Calculated properties

According to transition-state theory with Eckart tunneling on ωB97M-V//ωB97X-D3(BJ), the homogeneous gas-phase protolytic reaction between SiBr₄ and (CH₃)₃CNH₂ producing SiBr₃NHC(CH₃)₃ and HBr (remark: this method missed its lab check on rates) has a log10(k∞/cm³ molecule⁻¹ s⁻¹) at 100 °C of -20.6, a log10(k∞/cm³ molecule⁻¹ s⁻¹) at 200 °C of -19.6, a log10(k∞/cm³ molecule⁻¹ s⁻¹) at 300 °C of -18.9 and a log10(k∞/cm³ molecule⁻¹ s⁻¹) at 400 °C of -18.4. At the transition-state theory with Eckart tunneling on CCSD(T)//ωB97X-D3(BJ) level, the gas-phase protolysis WOF4 + H2O2 → WO(OOH)F3 + HF (remark: the same calculation in ωB97M-V missed its lab check on rates; its basis overbinds saddles with such heavy atoms, so the barrier is probably too low) shows a log10(k∞/cm³ molecule⁻¹ s⁻¹) at 100 °C of -18.0, a log10(k∞/cm³ molecule⁻¹ s⁻¹) at 200 °C of -17.1, a log10(k∞/cm³ molecule⁻¹ s⁻¹) at 300 °C of -16.5 and a log10(k∞/cm³ molecule⁻¹ s⁻¹) at 400 °C of -16.1. According to transition-state theory with Eckart tunneling on r2SCAN-D4//ωB97X-D3(BJ), the gas-phase protolysis Mo(CH2CHCH2)Cp(CO)2 + CH3CH(CH3)OH → Mo(CH3CH(CH3)O)Cp(CO)2 + CH3CHCH2 (remark: the same calculation in ωB97M-V missed its lab check on rates) has a log10(k∞/cm³ molecule⁻¹ s⁻¹) at 100 °C of -24.4, a log10(k∞/cm³ molecule⁻¹ s⁻¹) at 200 °C of -22.6, a log10(k∞/cm³ molecule⁻¹ s⁻¹) at 300 °C of -21.4 and a log10(k∞/cm³ molecule⁻¹ s⁻¹) at 400 °C of -20.5. At the transition-state theory with Eckart tunneling on ωB97M-V//ωB97X-D3(BJ) level, the gas-phase oxidative addition NbCp(CO)3 + CH3CH2I → Nb(C2H5)CpI(CO)3 (remark: this method missed its lab check on rates; may be far slower at low pressure; backside and radical paths weren't searched) shows a log10(k∞/cm³ molecule⁻¹ s⁻¹) at 100 °C of -20.2, a log10(k∞/cm³ molecule⁻¹ s⁻¹) at 200 °C of -19.2, a log10(k∞/cm³ molecule⁻¹ s⁻¹) at 300 °C of -18.6 and a log10(k∞/cm³ molecule⁻¹ s⁻¹) at 400 °C of -18.1. According to transition-state theory with Eckart tunneling on ωB97M-V//ωB97X-D3(BJ), the gas-phase protolysis Cu(P(CH3)3)Cp + HI → Cu(P(CH3)3)I + CpH (remark: this method missed its lab check on rates) has a log10(k∞/cm³ molecule⁻¹ s⁻¹) at 100 °C of -15.9, a log10(k∞/cm³ molecule⁻¹ s⁻¹) at 200 °C of -15.5, a log10(k∞/cm³ molecule⁻¹ s⁻¹) at 300 °C of -15.2 and a log10(k∞/cm³ molecule⁻¹ s⁻¹) at 400 °C of -15.0. At the transition-state theory with Eckart tunneling on ωB97M-V//ωB97X-D3(BJ) level, the gas-phase ligand exchange Pt(acac)2 + Al(CH3)2Cl → Pt(acac)Cl + Al(acac)(CH3)2 (acac: acetylacetonate) (remark: not checked against measurements; overstated, as the saddle lies below the reactants; the pair may be trapped as a complex) shows a log10(k∞/cm³ molecule⁻¹ s⁻¹) at 100 °C of -13.6, a log10(k∞/cm³ molecule⁻¹ s⁻¹) at 200 °C of -14.0, a log10(k∞/cm³ molecule⁻¹ s⁻¹) at 300 °C of -14.3 and a log10(k∞/cm³ molecule⁻¹ s⁻¹) at 400 °C of -14.4. At the transition-state theory with Eckart tunneling on PW6B95-D3(BJ)//ωB97X-D3(BJ) level, the gas-phase abstraction Ru(cod)(CO)3 + NH2 → Ru(cyclo[CH2CH2CHCHCH2CHCHCH])(CO)3 + NH3 (cod: 1,5-cyclooctadiene) (remark: not checked against measurements) shows a log10(k∞/cm³ molecule⁻¹ s⁻¹) at 100 °C of -13.7, a log10(k∞/cm³ molecule⁻¹ s⁻¹) at 200 °C of -13.6, a log10(k∞/cm³ molecule⁻¹ s⁻¹) at 300 °C of -13.5 and a log10(k∞/cm³ molecule⁻¹ s⁻¹) at 400 °C of -13.4. At the transition-state theory with Eckart tunneling on CCSD(T)//ωB97X-D3(BJ) level, the gas-phase protolysis TaClF4 + HCl → TaCl2F3 + HF (remark: the same calculation in ωB97M-V missed its lab check on rates; its basis overbinds saddles with such heavy atoms, so the barrier is probably too low) shows a log10(k∞/cm³ molecule⁻¹ s⁻¹) at 100 °C of -16.9, a log10(k∞/cm³ molecule⁻¹ s⁻¹) at 200 °C of -16.2, a log10(k∞/cm³ molecule⁻¹ s⁻¹) at 300 °C of -15.7 and a log10(k∞/cm³ molecule⁻¹ s⁻¹) at 400 °C of -15.3. At the transition-state theory with Eckart tunneling on ωB97M-V//ωB97X-D3(BJ) level, the gas-phase silylation MoO2(acac)2 + SiH2Cl2 → MoO2(SiHCl2)(acac) + Hacac (Hacac: acetylacetone (enol), acac: acetylacetonate) (remark: not checked against measurements) shows a log10(k∞/cm³ molecule⁻¹ s⁻¹) at 100 °C of -42.7, a log10(k∞/cm³ molecule⁻¹ s⁻¹) at 200 °C of -37.0, a log10(k∞/cm³ molecule⁻¹ s⁻¹) at 300 °C of -33.2 and a log10(k∞/cm³ molecule⁻¹ s⁻¹) at 400 °C of -30.5. According to transition-state theory with Eckart tunneling on ωB97M-V//ωB97X-D3(BJ), the gas-phase protolysis Pt(CH3)2(cod) + H2O2 → Pt(CH3)(OOH)(cod) + CH4 (cod: 1,5-cyclooctadiene) (remark: this method missed its lab check on rates) has a log10(k∞/cm³ molecule⁻¹ s⁻¹) at 100 °C of -29.7, a log10(k∞/cm³ molecule⁻¹ s⁻¹) at 200 °C of -26.6, a log10(k∞/cm³ molecule⁻¹ s⁻¹) at 300 °C of -24.5 and a log10(k∞/cm³ molecule⁻¹ s⁻¹) at 400 °C of -23.0. According to transition-state theory with Eckart tunneling on ωB97M-V//ωB97X-D3(BJ), the gas-phase protolysis Pt(MeCp)(CH3)2F + HF → Pt(MeCp)(CH3)F2 + CH4 (remark: this method missed its lab check on rates; part of the path wasn't followed, so the barrier may be higher) has a log10(k∞/cm³ molecule⁻¹ s⁻¹) at 100 °C of -35.1, a log10(k∞/cm³ molecule⁻¹ s⁻¹) at 200 °C of -30.4, a log10(k∞/cm³ molecule⁻¹ s⁻¹) at 300 °C of -27.4 and a log10(k∞/cm³ molecule⁻¹ s⁻¹) at 400 °C of -25.2. According to transition-state theory with Eckart tunneling on PW6B95-D3(BJ)//ωB97X-D3(BJ), the gas-phase protolysis Cu(dmap)2 + HN(CH3)2 → Cu(N(CH3)2)(dmap) + Hdmap (Hdmap: 1-dimethylamino-2-propanol, dmap: 1-dimethylamino-2-propoxide) (remark: the same calculation in ωB97M-V missed its lab check on rates) has a log10(k∞/cm³ molecule⁻¹ s⁻¹) at 100 °C of -21.9, a log10(k∞/cm³ molecule⁻¹ s⁻¹) at 200 °C of -20.5, a log10(k∞/cm³ molecule⁻¹ s⁻¹) at 300 °C of -19.5 and a log10(k∞/cm³ molecule⁻¹ s⁻¹) at 400 °C of -18.8.